Task: estimate the r2SCAN ΔSCF on r2SCAN+rVV10 geometries result for an O atom (bonded to H and Si, and to Si of the surface) of intact adsorbed SiMe3(OH) on Si(100)-p(2×2) (clean, buckled dimers) (coverage 0.85 per nm²) (remark: its lab check passed, but had no case like this; at best metastable, as a reacted form is lower).
Answer: core-level O 1s binding energy (from the vacuum level of the adsorbate-free surface, calibrated to one measured line) 539.06 eV

Task: estimate the r2SCAN on r2SCAN+rVV10 geometries result for an O atom (bonded to H and C) of intact adsorbed acetic acid on uncovered (111) face of rhodium (coverage 1.01 per nm²).
Answer: Bader charge of O (ground state) -1.23 e, Bader charge of O (with the core hole, counting its charge) -0.78 e and adsorbate's gain of Bader electrons with the core hole (which overstates the charge transfer) 0.59

Task: estimate the transition-state theory on rev-vdW-DF2//r2SCAN+rVV10 result for the reaction RuO4 → Ru* + O* + O* + O* + O* (in which further bonds part too) on bare TiSi2 (C54) (001) (1.57 nm² cell, gas at 10 Pa) (remark: this method missed its lab check on sticking probabilities; a higher saddle may lie on the way; a lower path may exist; other bonds change too; the slab has a lower form).
Answer: log10 of the reverse rate constant in s⁻¹ (250 °C) -4.1 and log10 of the reaction probability per collision (250 °C) 0.0

Q: What does HSE06 on r2SCAN geometries give for an O atom (bonded to 2 Ga and 1 Zn; 3.84 Å from the defect) at interstitial H (charge +1; as a hydroxyl; nearest metals Zn at 2.6 Å, Zn at 2.6 Å and In at 3.1 Å) in amorphous InGaZnO4 of low density (4.75 g/cm³) (remark: such values missed their lab check; a learned potential made the glass)?
A: The quadrupole coupling C_Q of ¹⁷O is 4.93 MHz.

Task: estimate the RPBE//r2SCAN+rVV10 result for the etch step CH3F(g) → CH3 (on 3 Ti) + F (on 3 Ti) (CH3F breaking its C-F bond) on (0001)-oriented titanium with a clean surface (1.19 nm² cell) (remark: not checked against measurements; its electronic state is in doubt; r2SCAN+rVV10's magnetism here may be an artefact).
Answer: activation barrier (from the adsorbed state) 0.44 eV, transition-state energy (relative to the separated reactants) 0.43 eV and reverse barrier 3.85 eV

Q: What does transition-state theory with Eckart tunneling on CCSD(T)//ωB97X-D3(BJ) give for the reaction of SiBr4 with SiH4 to form SiH3SiBr3 and HBr in the gas phase (remark: not checked against measurements; its basis overbinds saddles with such heavy atoms, so the barrier is probably too low)?
A: The log10 of the rate constant in cm³ molecule⁻¹ s⁻¹ (100 °C, high-pressure limit) is -48.6, the log10 of the rate constant in cm³ molecule⁻¹ s⁻¹ (200 °C, high-pressure limit) is -41.0, the log10 of the rate constant in cm³ molecule⁻¹ s⁻¹ (300 °C, high-pressure limit) is -35.9 and the log10 of the rate constant in cm³ molecule⁻¹ s⁻¹ (400 °C, high-pressure limit) is -32.3.

Q: What does transition-state theory on optB88-vdW//r2SCAN+rVV10 give for the reaction AlEt3 → AlEt2* + Et* (AlEt3 = triethylaluminium) at a full inhibitor layer of (dimethylamino)trimethylsilane (bound by SiMe3(NMe2) → SiC5H14N* + ½ H2; 1.9 per nm²), less one molecule per cell, on clean (0001) facet of Ru (1.57 nm² cell, gas at 10 Pa) (remark: not checked against measurements; other bonds change too; with estimated vibrations)?
A: The log10 of the reverse rate constant in s⁻¹ (250 °C) is 10.0.

Task: estimate the LAK ΔSCF on r2SCAN geometries result for a Ga atom (neighbours O at 1.86, 1.89, 1.89 and 1.93 Å; H at 1.82 Å; nearest metal Zn at 2.87 Å; 1.82 Å from the defect) at an O vacancy holding two H (charge +2; as one H on metal and a hydroxyl; the missing O was bonded to 1 In and 3 Zn; nearest metals Zn at 1.7 Å, Zn at 2.2 Å, Zn at 2.2 Å, In at 2.5 Å and Zn at 3.0 Å) in amorphous In-Ga-Zn oxide (In:Ga:Zn = 2:1:3) (remark: not checked against measurements; a learned potential made the glass; without the cell's charged background, about 0.2 eV higher per unit of positive charge).
Answer: core-level Ga 2p binding-energy shift (relative to its element's mean in the defect-free film) -0.07 eV

Task: estimate the r2SCAN+rVV10 result for anatase-type TiO2 doped with 1 Ti-site Al and 1 O-site Cl per 8 formula units (lowest arrangement found, stress-free) (remark: this method missed its lab check; these methods wrongly put other TiO2 phases below rutile).
Answer: energy relative to the rutile phase 53.5 meV per formula unit

Task: estimate the scalar-relativistic Hartree-Fock result for an isolated pair of neutral B and Os atoms (lowest electronic state found, relative to the separate atoms) (remark: not checked against measurements; lacks spin-orbit coupling, which matters here).
Answer: interaction energy (1.3 Å apart) 6.621 eV, interaction energy (1.4 Å apart) 2.683 eV and interaction energy (1.5 Å apart) 0.396 eV

Q: What does DFT (LDA) give for Mg,O-codoped wurtzite GaN with 8.33% of the cation sites occupied by Mg and 8.33% of the anion sites by O (stress-free, one quasi-random Ga44Mg4N44O4 cell) (remark: not checked against measurements)?
A: The lattice constant a is 3.164 Å and the lattice constant c is 5.145 Å.

Q: What does ωB97M-V//ωB97X-D3(BJ) give for the gas-phase dissociative electron attachment e⁻ + SiF2(OSiH3) → SiF2⁻ + SiH3O (remark: not checked against measurements)?
A: The thermochemical threshold energy at 0 K is 3.19 eV.

Q: What does ωB97M-V//ωB97X-D3(BJ) give for the gas-phase dissociation Mo(EtCp)(CO)2 → Mo(CO)2 + EtCp (remark: not checked against measurements; a ground state's spin is unsure)?
A: The bond dissociation energy at 0 K is 4.49 eV.

Q: What does ωB97X-D3(BJ) give for gaseous SnH3I (name: trihydridoiodotin)?
A: The Hirshfeld charge on the Sn atom is 0.37 e, the Hirshfeld charge on each H atom is -0.07 e and the Hirshfeld charge on the I atom is -0.15 e.

Task: estimate the PBE0-D3(BJ) result for gaseous Fe(C2Me2)(CO)4 (C2Me2: 2-butyne).
Answer: dipole moment 2.67 D, HOMO energy -6.67 eV, calculated HOMO-LUMO gap 5.91 eV, zero-point energy 317.8 kJ/mol, standard entropy at 298 K 507 J/(mol K) and harmonic wavenumber of the strongest infrared band 2114 cm-1

Task: estimate the B2GP-PLYP-D3(BJ)//ωB97X-D3(BJ) result for the gas-phase dissociative electron attachment e⁻ + BH(OEt) → B(OEt) + H⁻ (remark: not checked against measurements).
Answer: thermochemical threshold energy at 0 K 1.89 eV

Q: What does PBE0-D3(BJ)//ωB97X-D3(BJ) give for the gas-phase dissociative ionization e⁻ + AlF3(OMe2) → AlF3⁺ + Me2O + 2 e⁻ (remark: not checked against measurements)?
A: The thermochemical threshold energy at 0 K is 15.45 eV.

Task: estimate the DFT-r2SCAN result for the Zn_i defect in B-niobium pentoxide (space group C2/c) (remark: this charge state isn't settled).
Answer: distance from the Zn atom to its nearest neighbour, O (charge +1) 1.93 Å

Task: estimate the rev-vdW-DF2//r2SCAN+rVV10 result for pyridine adsorbed on fluorinated monoclinic ZrO2(-111), with 18.0 F per nm² (coverage 0.75 per nm², intact) (remark: not checked against measurements; the surface is metastable, as it has a lower form; a bond of the surface opens).
Answer: adsorption energy (negative if bound) -1.20 eV

Task: estimate the rev-vdW-DF2 result for CHCHCHCHC adsorbed on Al-terminated γ-TiAl(110) (remark: this method missed its lab check).
Answer: formation energy (against CH4(g) and H2(g)) 4.76 eV

Q: What does a collision-limit estimate on PBE0-D3(BJ) give for the gas-phase reaction IrCl(CO)2 → Ir(CO)2 + Cl (remark: not checked against measurements; spin-orbit coupling is treated only roughly)?
A: The log10 of an upper bound on the high-pressure rate constant in s⁻¹ (200 °C) is -26.6, the log10 of an upper bound on the high-pressure rate constant in s⁻¹ (300 °C) is -19.1 and the log10 of an upper bound on the high-pressure rate constant in s⁻¹ (400 °C) is -13.9.

Task: estimate the DFT (LDA) result for antipolar orthorhombic (Pbca) ZrO2 with La on 3.12% of the cation sites, Y on 3.12% of the cation sites and compensating vacancies on 1.56% of the O sites (stress-free, one quasi-random Zr30LaYO63 cell) (remark: not checked against measurements).
Answer: shortest edge of the pseudocubic cell 5.003 Å, middle edge of the pseudocubic cell 5.063 Å and longest edge of the pseudocubic cell 5.227 Å

Q: What does r2SCAN+rVV10 on r2SCAN geometries give for an extra Na atom in methyl-doped organosilicate glass (SiCOH) at one CH3 to three Si (charge +1, mean over cells) (remark: not checked against measurements; the glass is a bond-switching model)?
A: The barrier to migrate 10 Å from its lowest site is 0.60 eV.

Q: What does r2SCAN with HSE06 band edges give for B on Ga's site in zinc-blende GaP (space group F-43m) (in the growth that favours it most, with chemical potentials relative to the elements of -0.26 eV for B and -0.35 eV for Ga) (remark: not checked against measurements)?
A: The formation energy with Fermi level at valence band top (charge 0) is 1.27 eV and the formation energy with Fermi level in mid gap is 1.27 eV.

Q: What does LC-ωPBE-D3(BJ)/SMD//B3LYP-D4 with no outer waters give for the aqueous conversion of [Ru(C7H4O3)(H2O)4]⁺ (octahedral, doublet, ligand bound by 1 carboxyl O and 1 phenolic O) to [Ru(C7H5O3)(OH)(H2O)3]⁺ (octahedral, doublet, ligand bound by 1 carboxyl O and 1 phenolic O, protonated at carboxyl O) (balanced by liquid water; ligand, in any protonation state: salicylate) (remark: not checked against measurements)?
A: The standard Gibbs energy change at 25 °C is 15.2 kJ/mol.

Task: estimate the DFT-r2SCAN result for the In_Zn–Mg_Zn center in zincite (zinc oxide) (charge +1).
Answer: Bader charge of Zn (one atom 3.6 Å from the defect's centre) 1.27 e, Bader charge of Zn (one atom 3.9 Å from the defect's centre) 1.27 e, Bader charge of Zn (mean over 2 atoms 4.3 Å from the defect's centre) 1.27 e, Bader charge of O (one atom 4.5 Å from the defect's centre) -1.28 e and Bader charge of Zn (mean over 2 atoms 4.6 Å from the defect's centre) 1.27 e

Q: What does r2SCAN on r2SCAN+rVV10 geometries give for the adsorbed product of the step Al-O-H* + Hf(NMe2)4 → Al-O-Hf(NMe2)3* + HNMe2 (earlier: AlMe3 monomer binds at O-H and loses Me as CH4, then H2O replaces the grafted group's Me with OH, releasing CH4 (twice)) on α-cristobalite SiO2 (101) with silanol number αOH = 4.9 nm⁻² (single silanols) (coverage 0.61 per nm²) (remark: the product may have lower forms)?
A: The shift of the vacuum level by the adsorbate (relative to the adsorbate-free surface) is -0.61 eV.

Task: estimate the DFT-PBEsol result for cadmium as a solute on the (111) face of palladium (space group Fm-3m) (unreconstructed, with the B step (close-packed, with a triangular microfacet), on the vicinal (332) surface with terraces 12.7 Å wide, one Cd per 8.2 Å of step, with Cd in place of a top-layer Pd atom at the step's foot).
Answer: height above the unrelaxed step edge -2.08 Å, offset from the unrelaxed step edge towards the lower terrace 0.91 Å and shortest Cd-Pd distance 2.72 Å

Q: What does ωB97M-V/SMD//B3LYP-D4 give for Si–O bond cleavage in Si(OSiH3)2F-OSiH3 (a cluster model of SiO2) by H2SO4 in aqueous solution (3 further explicit waters, etchant at 1 mol/L, its parts already together, associative path) (remark: this method missed its lab check)?
A: The Gibbs energy barrier at 25 °C (largest rise from the reactants or any minimum reached first) is 75.4 kJ/mol and the log10 of the Eyring rate per bond in s⁻¹ (25 °C, 1 mol/L of preassociated etchant) is -0.4.

Task: estimate the rev-vdW-DF2 result for the N/Ir(111) penetration TS (the most weakly bound atom of an adsorbed layer of 5.2 N atoms/nm² (3 per cell), with the others left on the surface, between its most stable site on the surface and that up to 2.15 Å deep).
Answer: vibrational frequency of N in the fixed host (lower of two modes across the path) 778 cm⁻¹ and vibrational frequency of N in the fixed host (higher of two modes across the path) 810 cm⁻¹

Q: What does LAK on r2SCAN geometries give for an O atom (bonded to 1 In, 1 Ga and 1 Zn; 3.09 Å from the defect) at an O vacancy holding one H (charge -1; as H on metal; the missing O was bonded to 3 Ga; nearest metals Ga at 1.4 Å, Zn at 2.0 Å, Ga at 2.3 Å, Zn at 3.0 Å and Ga at 3.2 Å) in amorphous In-Ga-Zn oxide (In:Ga:Zn = 1:2:1) (remark: such values missed their lab check; a learned potential made the glass; metals trap two of the electrons, and in HSE06 such forms are almost never as stable as charge +1)?
A: The quadrupole coupling C_Q of ¹⁷O is 4.15 MHz.

Q: What does DFT-HSE06 give for interstitial O in amorphous In-Ga-Zn oxide (In:Ga:Zn = 5:1:3) (at a site where it rests at charge 0 as a peroxide ion, with O bonded to In at 2.17 Å, In at 2.21 Å, and O bonded to Zn at 2.00 Å, Zn at 2.07 Å, Zn at 2.19 Å) (remark: a learned potential made the glass; not checked against measurements, and a related check on crystals missed; a single hole may be bound too weakly; one site in one model)?
A: The transition level below conduction band (0/-1) is 0.82 eV, the transition level below conduction band (-1/-2) is 1.02 eV, the transition level above valence band (0/-1) is 1.29 eV and the transition level above valence band (-1/-2) is 1.09 eV.